Crystal & Symmetry & Method & Remark & E_mix (ref. Ba2SnO4 and Sr2SnO4, both I4/mmm) [meV/atom] \\
\hline
BaSrSnO4 & Cmcm & PBEsol+D3 & doubtful: it includes the strain energy of another functional's geometry & 13.14 \\